Within MGGAC, the (11-20) face of Fe (iron) in No. 191 (3.8 Å thick layer) is found to have a net magnetic moment of 2.89 μB/atom.
Within PBEsol+DMFT, ScCoFeGe2 in No. 119 is found to have a largest lasting moment of a d shell in the paramagnet of 0.322 μB and a largest instantaneous moment of a d shell of 1.749 μB.
Within MS1, a substitutional Pb impurity at the Tl site in Tl2ZrBr6 in No. 12 (1 in every 8 substituted) (remark: doubtful: it includes the strain energy of another functional's geometry) is found to have a substitution energy of 1.50 eV.
an IrAl2(001) slab in No. 63 (23.1 Å thick layer) was studied in r²SCAN, where its surface energy equals 1.83 J/m2.
Within MACE-MPA-0 (machine-learned potential), a substitutional Re impurity at the Hf site (10-fold site) in Hf3Te2 in No. 139 (1 in every 15 substituted) (remark: doubtful: it includes the strain energy of another functional's geometry) is found to have a substitution energy of 0.62 eV.
Within GGA-PBEsol, MgYCu2 in No. 225 is found to have a shear modulus (Hill average) of 24.96 GPa, a Young's modulus (Hill average) of 67.65 GPa, an elastic constant C11 of 110.5 GPa, an elastic constant C12 of 61.54 GPa, an elastic constant C44 of 25.29 GPa and a Poisson's ratio (Hill average) of 0.355.
Within MACE-MPA-0 (machine-learned potential), a Cs2NiH4(100) slab in No. 139 (9.1 Å thick layer) is found to have a surface energy of 0.27 J/m2.
a RbNaS(100) slab in No. 129 (4.7 Å thick layer) was studied in GGA-PBEsol, where its electron affinity equals 1.07 eV.
Within GGA-PBEsol, a Ti2Ta(10-11) slab in No. 191 (6.8 Å thick layer) (remark: doubtful: a label or description may not fit the structure that was computed) is found to have a work function of 4.63 eV.
Within SG4, a Cs2KRhCl6(110) slab in No. 225 (7.4 Å thick layer) is found to have an ionization energy of 5.00 eV.
Within HSE, a neutral Ag vacancy (site 2 of 3) in Ag5Zn2Ga4 in No. 2 (33-atom supercell, elemental reference states) (remark: doubtful: it includes the strain energy of another functional's geometry) is found to have a formation energy of 0.51 eV.
Within HSE03, neutral antisite In on the Pt sublattice in SrMg2PtIn in No. 107 (supercell of 25 atoms) is found to have a density of states within about 0.4 eV of the Fermi level of 0.471 states/eV per atom.
Within HSEsol, Sc6AlN7 in No. 12 is found to have a calculated smallest direct gap of 1.661 eV.
Nb2TaAu2 in No. 69 was studied in HSE12, where its volume equals 17.5 Å³/atom.
Within HISS, a CdSn4Se5(110) slab in No. 87 (13.2 Å thick layer) is found to have an ionization energy of 4.65 eV.
A slab model of the (001) surface of TaRh2 (around 12 angstroms thick, outermost rhodium swapped out for iridium) was studied in mBEEF, where its density of states within about 0.2 eV of the Fermi level equals 0.472 states/eV per atom.